Crystal, Space group, Theory, Remark, Result
tetragonal Sr₇LaTi₆V₂N₁₆, P4mm, DFT (r2SCAN), the magnetic order is undecided, maximum magnetic moment on an individual atom 0.65 μ_B; saturation magnetisation μ_0M_s 0.05 T; absolute value of the spin polarization at EF 34 %; magnetic energy difference ΔE = E_other − EFM (lowest-energy other order) 2 meV per magnetic atom
MnNb2MoN2, P4mm, DFT (r2SCAN), -, maximum magnetic moment on an individual atom 2.00 μ_B; saturation magnetisation μ_0M_s 0.00 T; absolute value of the spin polarization at EF 0.00 %; magnetic energy difference ΔE = E_other − EFM (lowest-energy other order) -13.9 meV per magnetic atom
orthorhombic Zn₃VO₅, Pca2₁, r2SCAN+U, the magnetic order is undecided, maximum magnetic moment on an individual atom 0.82 μ_B; saturation magnetisation μ_0M_s 0.11 T; magnetic energy difference ΔE = E_other − EFM (lowest-energy other order) 0.0 meV per magnetic atom
orthorhombic Sc₂TiAl, Cmcm, DFT (r2SCAN), the magnetic order is undecided, maximum magnetic moment on an individual atom 1.12 μ_B; saturation magnetisation μ_0M_s 0.30 T; absolute value of the spin polarization at EF 24 %; magnetic energy difference ΔE = E_other − EFM (lowest-energy other order) 1 meV per magnetic atom
monoclinic Cu₃RuO₄, C2/m, DFT (r2SCAN), the magnetic order is undecided, maximum magnetic moment on an individual atom 1.04 μ_B; saturation magnetisation μ_0M_s 0.00 T; absolute value of the spin polarization at EF 0.00 %; magnetic energy difference ΔE = E_other − EFM (lowest-energy other order) -52 meV per magnetic atom
Rb2SrMn4P4, Amm2, r2SCAN+rVV10, -, maximum magnetic moment on an individual atom 3.80 μ_B; saturation magnetisation μ_0M_s 0.00 T; magnetic energy difference ΔE = E_other − EFM (lowest-energy other order) -485 meV per magnetic atom
hexagonal Re₂FeB, P6₃/mmc, DFT (r2SCAN), -, maximum magnetic moment on an individual atom 2.71 μ_B; saturation magnetisation μ_0M_s 0.00 T; absolute value of the spin polarization at EF 0.00 %; magnetic energy difference ΔE = E_other − EFM (lowest-energy other order) -142 meV per magnetic atom
orthorhombic Mg₂CoSe₃, Pmmn, r2SCAN+rVV10, -, maximum magnetic moment on an individual atom 1.86 μ_B; saturation magnetisation μ_0M_s 0.00 T; absolute value of the spin polarization at EF 0.00 %; magnetic energy difference ΔE = E_other − EFM (lowest-energy other order) -120 meV per magnetic atom
monoclinic Ba₅CuC₂O₂, P2/m, DFT (r2SCAN), the magnetic order is undecided, maximum magnetic moment on an individual atom 0.41 μ_B; saturation magnetisation μ_0M_s 0.00 T; absolute value of the spin polarization at EF 0.00 %; magnetic energy difference ΔE = E_other − EFM (lowest-energy other order) -4 meV per magnetic atom
orthorhombic SrZnNiO₃, Cmcm, r2SCAN+U, -, maximum magnetic moment on an individual atom 1.67 μ_B; saturation magnetisation μ_0M_s 0.00 T; magnetic energy difference ΔE = E_other − EFM (lowest-energy other order) -15 meV per magnetic atom
ScCo2Si, Fm-3m, DFT (r2SCAN), -, maximum magnetic moment on an individual atom 1.04 μ_B; saturation magnetisation μ_0M_s 0.00 T; absolute value of the spin polarization at EF 0.00 %; magnetic energy difference ΔE = E_other − EFM (lowest-energy other order) -10 meV per magnetic atom
monoclinic Bi₂MnHfS₆, P2₁/c, r2SCAN+rVV10, -, maximum magnetic moment on an individual atom 4.22 μ_B; magnetic energy difference ΔE = E_other − EFM (lowest-energy other order) -21 meV per magnetic atom
triclinic ZrMo₂O₅, P1, DFT (r2SCAN), the magnetic order is undecided, maximum magnetic moment on an individual atom 0.42 μ_B; saturation magnetisation μ_0M_s 0.01 T; absolute value of the spin polarization at EF 0.00 %; magnetic energy difference ΔE = E_other − EFM (lowest-energy other order) -7 meV per magnetic atom
tetragonal NaMn₂NS, P4mm, DFT (r2SCAN), -, maximum magnetic moment on an individual atom 3.54 μ_B; saturation magnetisation μ_0M_s 0.00 T; magnetic energy difference ΔE = E_other − EFM (lowest-energy other order) -464 meV per magnetic atom
monoclinic LiCr₂Re₂F₁₅, C2/c, r2SCAN+U, -, maximum magnetic moment on an individual atom 2.28 μ_B; saturation magnetisation μ_0M_s 0.00 T; magnetic energy difference ΔE = E_other − EFM (lowest-energy other order) -19 meV per magnetic atom
cubic Sc₂Fe₃Co, P4₃32, DFT (r2SCAN), -, maximum magnetic moment on an individual atom 2.60 μ_B; saturation magnetisation μ_0M_s 0.90 T; absolute value of the spin polarization at EF 25 %; magnetic energy difference ΔE = E_other − EFM (lowest-energy other order) 207 meV per magnetic atom